Relaxed structures from a DFT study of the reaction O-GaMe2* + N2O → O-GaMe(OMe)* + N2 (oxidant's insertion; following O-H* + GaMe3 → O-GaMe2* + CH4; the grafted Ga is bonded to one O and one OH of the surface) on α-cristobalite SiO2(101) with 4.9 single silanols per nm²

They can include metastable forms, forms that only their symmetry keeps from distorting, and reference structures, such as a clean host or a free molecule. Many lattices were held, and may come from another functional. Learned potentials proposed many of the starting structures, and made any amorphous part.

A slab (2 C, 1 Ga, 21 H, 2 N, 65 O and 32 Si atoms), relaxed in r2SCAN+rVV10 with the first 40 atoms held:
123
Lattice="12.8567 0 0 -2.0524 12.6918 0 0 0 25" pbc="T T F"
H 7.08 2.814 6
H 3.353 5.987 6
H -0.375 9.16 6
H 8.755 12.333 6
H 1.73 0.184 6.474
H 10.859 3.357 6.474
H 7.132 6.53 6.474
H 3.405 9.703 6.474
O 5.86 1.102 7.332
O 2.133 4.275 7.332
O 11.262 7.448 7.332
O 7.535 10.621 7.332
Si 6.589 2.542 7.355
Si 2.862 5.715 7.355
Si -0.866 8.888 7.355
Si 8.264 12.061 7.355
Si 2.254 0.295 7.843
O 9.267 0.518 7.774
Si 11.383 3.467 7.843
O 5.539 3.691 7.774
Si 7.656 6.64 7.843
O 1.812 6.864 7.774
Si 3.929 9.813 7.843
O 10.941 10.037 7.774
O 0 2.816 7.898
O 9.129 5.989 7.898
O 5.402 9.162 7.898
O 1.675 12.335 7.898
Si 5.232 0.017 8.345
O 2.383 1.84 8.29
Si 1.505 3.19 8.345
O 11.512 5.013 8.29
Si 10.634 6.363 8.345
O 7.785 8.186 8.29
Si 6.907 9.536 8.345
O 4.058 11.358 8.29
O 7.806 2.577 8.414
O 4.078 5.75 8.414
O 0.351 8.923 8.414
O 9.481 12.096 8.414
Si 9.099 1.717 8.853
O 10.408 2.668 8.869
Si 5.379 4.894 8.853
O 6.683 5.847 8.866
Si 1.653 8.07 8.853
O 2.958 9.019 8.865
Si 10.78 11.238 8.859
O -0.775 12.195 8.864
O 5.267 0.659 9.822
O 1.507 3.799 9.842
O 10.661 6.988 9.831
O 6.969 10.185 9.815
O 8.842 1.148 10.345
O 5.178 4.343 10.358
O 1.469 7.519 10.362
O 10.589 10.675 10.363
Si 4.565 0.403 11.25
O 9.253 5.265 11.238
O 5.512 8.47 11.168
Si 6.282 9.893 11.234
O 1.7 11.699 11.188
O 0.051 2.171 11.334
Si 0.875 3.565 11.307
Si 10.002 6.704 11.271
O 3.585 1.639 11.578
O -0.13 4.791 11.648
O 8.951 7.885 11.613
O 5.23 11.075 11.551
Si 9.353 1.289 11.874
Si 5.656 4.536 11.894
Si 1.945 7.773 11.891
Si 11.058 10.864 11.906
O 10.822 0.651 12.006
O 7.132 3.919 12.108
O 3.416 7.153 12.146
O -0.325 10.264 12.151
O 9.474 2.841 12.319
O 5.779 6.098 12.305
O 2.055 9.329 12.285
O -1.731 12.417 12.337
O 5.738 0.38 12.377
Si 12.328 1.096 12.409
O 2.04 3.577 12.423
Si 8.682 4.248 12.373
O 11.158 6.744 12.402
Si 4.972 7.492 12.352
O 7.423 9.908 12.381
Si 1.215 10.721 12.409
Si 8.74 9.033 12.738
Si 4.989 12.19 12.693
O 8.322 0.471 12.834
Si 3.373 2.718 12.774
O 4.615 3.758 12.844
Si -0.337 5.943 12.762
O 0.897 6.98 12.841
O 10.017 10.016 12.827
O 8.89 4.959 13.831
O 5.23 8.27 13.773
O 1.483 11.483 13.784
O 12.389 1.692 13.911
H -0.282 2.624 14.064
H 6.131 8.19 14.125
H 4.944 10.413 14.068
O 4.648 11.342 14.083
H 3.145 1.005 14.177
O 3.198 1.972 14.191
H 9.753 4.812 14.238
O -0.542 5.166 14.186
O 8.392 8.322 14.167
H 8.704 7.415 14.282
H 2.624 8.725 14.932
H -0.382 5.689 14.978
N -1.027 8.223 15.144
N -1.077 9.347 15.234
Ga 2.706 11.278 15.194
O -1.128 10.518 15.336
H 5.346 1.047 15.517
C 2.764 9.413 15.768
C 4.999 0.246 16.173
H 3.706 9.164 16.262
H 1.959 9.244 16.491
H 4.063 0.579 16.629
H 5.735 0.1 16.968

A slab (2 C, 1 Ga, 21 H, 2 N, 65 O and 32 Si atoms), relaxed in r2SCAN+rVV10 with the first 40 atoms held:
123
Lattice="12.8567 0 0 -2.0524 12.6918 0 0 0 25" pbc="T T F"
H 7.08 2.814 6
H 3.353 5.987 6
H -0.375 9.16 6
H 8.755 12.333 6
H 1.73 0.184 6.474
H 10.859 3.357 6.474
H 7.132 6.53 6.474
H 3.405 9.703 6.474
O 5.86 1.102 7.332
O 2.133 4.275 7.332
O 11.262 7.448 7.332
O 7.535 10.621 7.332
Si 6.589 2.542 7.355
Si 2.862 5.715 7.355
Si -0.866 8.888 7.355
Si 8.264 12.061 7.355
Si 2.254 0.294 7.843
O 9.266 0.518 7.774
Si 11.383 3.467 7.843
O 5.539 3.691 7.774
Si 7.656 6.64 7.843
O 1.812 6.864 7.774
Si 3.929 9.813 7.843
O 10.942 10.037 7.774
O 0 2.816 7.898
O 9.129 5.989 7.898
O 5.402 9.162 7.898
O 1.675 12.335 7.898
Si 5.232 0.017 8.345
O 2.383 1.84 8.29
Si 1.505 3.19 8.345
O 11.512 5.013 8.29
Si 10.634 6.363 8.345
O 7.785 8.186 8.29
Si 6.907 9.536 8.345
O 4.058 11.358 8.29
O 7.806 2.577 8.414
O 4.078 5.75 8.414
O 0.351 8.923 8.414
O 9.48 12.096 8.414
Si 9.105 1.718 8.856
O 10.407 2.674 8.867
Si 5.378 4.893 8.857
O 6.681 5.848 8.867
Si 1.651 8.067 8.856
O 2.957 9.019 8.865
Si 10.78 11.238 8.852
O -0.775 12.195 8.865
O 5.255 0.659 9.825
O 1.513 3.841 9.819
O 10.642 6.998 9.828
O 6.95 10.185 9.818
O 10.574 10.663 10.347
O 8.911 1.14 10.357
O 5.186 4.334 10.363
O 1.46 7.511 10.362
O 0.024 2.201 11.236
O 5.471 8.506 11.196
Si 6.253 9.924 11.239
O 1.71 11.697 11.214
Si 4.552 0.413 11.255
Si 0.823 3.613 11.255
O 9.176 5.353 11.266
Si 9.966 6.77 11.271
O 5.215 11.127 11.543
O 3.558 1.644 11.577
O -0.181 4.833 11.584
O 8.955 7.99 11.597
Si 9.367 1.349 11.899
Si 5.632 4.542 11.909
Si 1.91 7.747 11.903
Si 11.056 10.89 11.878
O -0.339 10.274 12.127
O 10.841 0.759 12.171
O 7.104 3.944 12.18
O 3.388 7.146 12.166
O -1.689 12.463 12.234
O 9.457 2.913 12.279
O 5.742 6.109 12.298
O 2.023 9.305 12.293
O 5.72 0.424 12.389
Si 12.392 1.147 12.378
O 1.987 3.632 12.378
Si 8.656 4.31 12.404
O 11.122 6.803 12.402
Si 4.94 7.505 12.367
O 7.389 9.963 12.391
Si 1.201 10.703 12.416
Si 3.299 2.753 12.731
Si -0.407 5.944 12.747
Si 8.727 9.117 12.741
Si 4.984 12.241 12.689
O 8.311 0.53 12.831
O 4.572 3.749 12.842
O 0.866 6.937 12.84
O 9.986 10.126 12.831
O -0.209 1.824 13.839
O 5.213 8.261 13.795
O 1.452 11.438 13.808
O 8.906 4.98 13.868
H 0.713 1.807 14.14
O 2.908 2.014 14.128
H 6.119 8.179 14.133
H 4.968 10.484 14.096
O 4.648 11.404 14.086
H 9.824 4.961 14.18
O -0.758 5.204 14.156
O 8.371 8.408 14.166
H 3.288 1.141 14.296
H -0.362 4.339 14.318
H 8.817 7.58 14.377
H 2.628 8.758 15.071
N -0.699 8.891 15.059
Ga 2.693 11.314 15.207
H 5.26 1.129 15.393
N -0.494 9.823 15.66
C 2.878 9.483 15.849
C 4.919 0.353 16.084
H 3.894 9.274 16.191
O -0.275 10.798 16.293
H 3.972 0.677 16.524
H 2.209 9.325 16.699
H 5.654 0.283 16.889

A slab (2 C, 1 Ga, 21 H, 65 O and 32 Si atoms), relaxed in r2SCAN+rVV10 with the first 40 atoms held:
121
Lattice="12.8567 0 0 -2.0524 12.6918 0 0 0 25" pbc="T T F"
H 7.08 2.814 6
H 3.353 5.987 6
H -0.375 9.16 6
H 8.755 12.333 6
H 1.73 0.184 6.474
H 10.859 3.357 6.474
H 7.132 6.53 6.474
H 3.405 9.703 6.474
O 5.86 1.102 7.332
O 2.133 4.275 7.332
O 11.262 7.448 7.332
O 7.535 10.621 7.332
Si 6.589 2.542 7.355
Si 2.862 5.715 7.355
Si -0.866 8.888 7.355
Si 8.264 12.061 7.355
Si 2.254 0.295 7.843
O 9.267 0.518 7.774
Si 11.383 3.467 7.843
O 5.539 3.691 7.774
Si 7.656 6.64 7.843
O 1.812 6.864 7.774
Si 3.929 9.813 7.843
O 10.941 10.037 7.774
O 0 2.816 7.898
O 9.129 5.989 7.898
O 5.402 9.162 7.898
O 1.675 12.335 7.898
Si 5.232 0.017 8.345
O 2.383 1.84 8.29
Si 1.505 3.19 8.345
O 11.512 5.013 8.29
Si 10.634 6.363 8.345
O 7.785 8.186 8.29
Si 6.907 9.536 8.345
O 4.058 11.358 8.29
O 7.806 2.577 8.414
O 4.078 5.75 8.414
O 0.351 8.923 8.414
O 9.481 12.096 8.414
Si 9.107 1.719 8.855
O 10.407 2.676 8.866
Si 5.379 4.894 8.856
O 6.681 5.849 8.864
Si 1.651 8.065 8.852
O 2.955 9.02 8.865
Si 10.78 11.237 8.854
O -0.775 12.193 8.865
O 5.219 0.658 9.828
O 1.519 3.842 9.816
O 10.652 7.007 9.823
O 6.945 10.183 9.819
O 1.457 7.477 10.344
O 10.574 10.653 10.346
O 8.931 1.147 10.363
O 5.193 4.342 10.364
O 0.069 2.181 11.241
O 9.186 5.348 11.237
O 5.451 8.525 11.206
Si 6.255 9.929 11.244
Si 4.536 0.447 11.276
Si 0.844 3.606 11.257
Si 9.972 6.767 11.26
O 1.703 11.725 11.285
O 3.563 1.681 11.626
O -0.187 4.813 11.572
O 8.948 7.975 11.586
O 5.232 11.145 11.557
Si 9.404 1.367 11.9
Si 5.647 4.561 11.906
Si 1.916 7.716 11.88
Si 11.061 10.862 11.88
O 3.391 7.107 12.143
O -0.335 10.233 12.113
O 10.873 0.778 12.184
O 7.118 3.952 12.17
O 2.046 9.281 12.228
O -1.676 12.432 12.238
O 9.48 2.931 12.284
O 5.774 6.131 12.285
O 5.748 0.466 12.367
Si 12.437 1.134 12.389
O 1.998 3.66 12.382
Si 8.668 4.322 12.389
O 11.124 6.791 12.396
Si 4.932 7.504 12.363
O 7.392 9.954 12.395
Si 1.202 10.657 12.42
Si -0.405 5.926 12.732
Si 8.724 9.093 12.739
Si 5.006 12.289 12.666
O 8.344 0.551 12.834
Si 3.31 2.796 12.792
O 0.863 6.927 12.826
O 9.989 10.094 12.828
O 4.592 3.792 12.854
O -0.141 1.804 13.846
O 8.918 5.017 13.844
O 5.167 8.255 13.804
O 1.435 11.266 13.869
O -0.754 5.192 14.145
O 4.637 11.487 14.089
H 0.782 1.779 14.151
O 2.938 2.134 14.207
H 9.833 4.982 14.163
H 6.068 8.176 14.153
O 8.366 8.364 14.153
H 4.98 10.578 14.15
H -0.338 4.34 14.32
H 8.735 7.484 14.302
H 3.609 1.532 14.663
H 6.474 1.684 14.984
Ga 2.733 11.535 15.108
O 4.702 0.649 15.353
C 5.818 1.394 15.816
H 3.398 9.262 15.973
H 5.461 2.308 16.301
H 6.413 0.829 16.544
C 3.133 10.206 16.454
H 2.257 10.038 17.082
H 3.962 10.526 17.088

A slab (2 C, 1 Ga, 21 H, 65 O and 32 Si atoms), relaxed in r2SCAN+rVV10 with the first 40 atoms held:
121
Lattice="12.8567 0 0 -2.0524 12.6918 0 0 0 25" pbc="T T F"
H 7.08 2.814 6
H 3.353 5.987 6
H -0.375 9.16 6
H 8.755 12.333 6
H 1.73 0.184 6.474
H 10.859 3.357 6.474
H 7.132 6.53 6.474
H 3.405 9.703 6.474
O 5.86 1.102 7.332
O 2.133 4.275 7.332
O 11.262 7.448 7.332
O 7.535 10.621 7.332
Si 6.589 2.542 7.355
Si 2.862 5.715 7.355
Si -0.866 8.888 7.355
Si 8.264 12.061 7.355
Si 2.254 0.295 7.843
O 9.267 0.518 7.774
Si 11.383 3.467 7.843
O 5.539 3.691 7.774
Si 7.656 6.64 7.843
O 1.812 6.864 7.774
Si 3.929 9.813 7.843
O 10.941 10.037 7.774
O 0 2.816 7.898
O 9.129 5.989 7.898
O 5.402 9.162 7.898
O 1.675 12.335 7.898
Si 5.232 0.017 8.345
O 2.383 1.84 8.29
Si 1.505 3.19 8.345
O 11.512 5.013 8.29
Si 10.634 6.363 8.345
O 7.785 8.186 8.29
Si 6.907 9.536 8.345
O 4.058 11.358 8.29
O 7.806 2.577 8.414
O 4.078 5.75 8.414
O 0.351 8.923 8.414
O 9.481 12.096 8.414
Si 9.108 1.72 8.855
O 10.408 2.677 8.867
Si 5.379 4.894 8.856
O 6.682 5.849 8.864
Si 1.65 8.065 8.852
O 2.955 9.02 8.865
Si 10.78 11.237 8.854
O -0.775 12.194 8.865
O 5.219 0.662 9.825
O 1.519 3.842 9.817
O 10.652 7.009 9.822
O 6.943 10.184 9.82
O 1.457 7.477 10.345
O 10.577 10.651 10.345
O 8.933 1.147 10.362
O 5.195 4.341 10.364
O 0.069 2.185 11.246
O 9.189 5.351 11.238
O 5.453 8.527 11.213
Si 6.256 9.932 11.247
Si 4.536 0.45 11.274
Si 0.847 3.609 11.259
Si 9.973 6.771 11.26
O 1.706 11.727 11.282
O 3.562 1.683 11.626
O -0.183 4.817 11.575
O 8.949 7.978 11.586
O 5.235 11.147 11.563
Si 9.407 1.368 11.899
Si 5.651 4.56 11.905
Si 1.919 7.717 11.879
Si 11.065 10.863 11.877
O 3.392 7.106 12.141
O -0.33 10.236 12.115
O 10.876 0.778 12.184
O 7.123 3.953 12.168
O 2.051 9.282 12.227
O -1.673 12.433 12.232
O 9.486 2.933 12.278
O 5.776 6.131 12.284
O 5.75 0.471 12.361
Si 12.44 1.134 12.391
O 2.002 3.662 12.383
Si 8.673 4.323 12.388
O 11.126 6.798 12.395
Si 4.933 7.502 12.365
O 7.395 9.958 12.396
Si 1.207 10.659 12.418
Si -0.403 5.932 12.732
Si 8.728 9.097 12.739
Si 5.006 12.297 12.667
O 8.346 0.557 12.836
Si 3.314 2.797 12.793
O 0.866 6.931 12.829
O 9.994 10.096 12.828
O 4.598 3.791 12.855
O 8.925 5.012 13.845
O 5.164 8.246 13.81
O -0.139 1.795 13.851
O 1.444 11.27 13.866
O -0.757 5.203 14.147
O 4.638 11.499 14.093
H 0.787 1.775 14.151
O 2.942 2.136 14.208
H 9.842 4.98 14.159
H 6.064 8.166 14.16
O 8.372 8.369 14.154
H 4.993 10.596 14.162
H -0.327 4.36 14.336
H 8.752 7.496 14.31
H 3.606 1.527 14.665
Ga 2.732 11.531 15.115
O 4.701 0.645 15.348
H 5.715 2.399 15.67
H 6.706 0.943 15.866
C 5.709 1.368 16.038
H 3.402 9.255 15.969
C 3.139 10.199 16.452
H 5.519 1.385 17.118
H 2.266 10.028 17.084
H 3.969 10.519 17.083
